First-principles data

Calculations on Ta<sub>3</sub>Al<sub>3</sub>N<sub>8</sub> in No. 174 (external pressure of 5 GPa) with DFT-LDA yield a cell volume per atom of 13.3 A^3/atom.
With PET-OMat-S (machine-learned potential), we obtain for Sc<sub>2</sub>BN<sub>3</sub> in No. 164 a cell volume per atom of 9.5 A^3/atom.
Calculations on ordered K<sub>0.5</sub>Li<sub>0.5</sub>S in No. 194 with SevenNet-0 (machine-learned potential) yield a lowest optical phonon frequency at Γ (imaginary shown as negative) of -45.72 cm⁻¹.
Calculations on SnCuAg<sub>2</sub> in No. 156 with r²SCAN yield a cell volume per atom of 18.1 A^3/atom.
With DFT-LDA, we obtain for ZrPCl in No. 156 (remark: without LO-TO splitting) a highest optical phonon frequency at Γ of 362 cm⁻¹.
With GGA-PBE, we obtain for ordered Ge<sub>0.25</sub>Si<sub>0.75</sub> in No. 160 a lowest optical phonon frequency at Γ (imaginary shown as negative) of 95.56 cm⁻¹.
Calculations on AlIn<sub>5</sub>P<sub>6</sub> in No. 115 (-2.4% uniaxial strain parallel to [001]) with GGA-PBE yield a cell volume per atom of 25.2 A^3/atom.
With GGA-PBEsol, we obtain for cubic SrTiO3 in Pm-3m (-4.5% uniaxial strain along [111], other dimensions held) a strain energy of 27.58 meV per atom and a tension-positive uniaxial stress of -17.09 GPa.
With r²SCAN, we obtain for MoZrN<sub>2</sub> in No. 164 an electronic DOS in a window of about ±0.2 eV centered on the Fermi energy of 0.349 states/eV per atom.
With DFT-LDA, we obtain for HfSSe in P-3m1 (at 2 GPa) a lowest optical phonon frequency at Γ (imaginary shown as negative) of 32.20 cm⁻¹.
Calculations on ReMo<sub>2</sub>TaS<sub>8</sub> in No. 25 ((010)-plane biaxial strain: +1%) with PBE+D3(BJ) (remark: doubtful) yield an electron band mass of 0.67 m₀.
With r²SCAN, we obtain for β1-trinickel silicide an average v<sub>F</sub> of 1.731 10⁵ m/s.
Calculations on GaSc<sub>4</sub>YN<sub>6</sub> in No. 99 (external pressure of 3 GPa) with GGA-PBEsol yield a cell volume per atom of 11.4 A^3/atom.
Calculations on Sn<sub>2</sub>InAg<sub>9</sub> in No. 187 ((11-20)-plane biaxial strain: +2.4%) with GGA-PBE yield an electronic DOS in a window of about ±0.4 eV centered on the Fermi energy of 0.317 states/eV per atom, a strain energy of 4.501 meV per atom and an average in-plane stress (tensile positive) of 1.796 GPa.
With GGA-PBE, we obtain for NbTaSe<sub>5</sub> in No. 63 (external pressure of 1 GPa) an electronic DOS in a window of about ±0.4 eV centered on the Fermi energy of 0.513 states/eV per atom.
Calculations on GeSi<sub>2</sub> in No. 156 ((11-20)-plane biaxial strain: -2.4%) with PET-OMAD-S (machine-learned potential) (remark: without LO-TO splitting) yield a highest optical phonon frequency at Γ of 499 cm⁻¹.
In experiments on unstrained SiO2 (quartz, P3121), a = 4.903, c = 5.393 Å. In experiments on unstrained SiO2 (β-quartz (low-temperature, trigonal), P3121), the density is 2.65 g/cm³ (298 K). Calculations on α-quartz SiO2 in P3221 (-1.2% biaxial strain in the (0001) plane) with GGA-PBEsol yield a lattice constant a of 4.899 Å, a lattice parameter c of 5.464 Å, a crystallographic density D<sub>x</sub> of 2.635 g cm⁻³, a ⟨d<sub>NN</sub>⟩ of 1.620 Å, a min. Si–1NN distance of 1.620 Å and a longest Si bond length in the first coordination shell of 1.625 Å.
Calculations on AlVSe4 in I-4 (+2.4% biaxial strain in the (001) plane, other dimensions held) with GGA-PBEsol yield a strain energy of 2.757 meV per atom and an average in-plane stress (tensile positive) of 0.787 GPa.
Calculations on PtHfSe<sub>4</sub> in No. 10 ((100)-plane biaxial strain: -1.2%) with SevenNet-0+D3(BJ) (machine-learned potential) yield a cell volume per atom of 21.5 A^3/atom.
With GW (G0W0@PBE), we obtain for AlIn<sub>2</sub>As<sub>3</sub> in No. 156 a calculated direct gap E<sub>g</sub>,dir of 0.820 eV.
Calculations on LaY in R-3m with GGA-PBE yield a cell volume per atom of 34.5 A^3/atom.
With GGA-PBE, we obtain for niobium dioxide in No. 61 ((001)-plane biaxial strain: +2%) an electronic DOS in a window of about ±0.4 eV centered on the Fermi energy of 0.594 states/eV per atom, a strain energy of 11.70 meV per atom and an average in-plane stress (tensile positive) of 8.516 GPa.
With GGA-PBEsol, we obtain for HgB<sub>2</sub>TiO<sub>6</sub> in No. 148 a calculated direct gap E<sub>g</sub>,dir of 2.529 eV.
Calculations on ordered MgS<sub>0.2</sub>Se<sub>0.8</sub> in No. 119 with WC yield a cell volume per atom of 26.1 A^3/atom.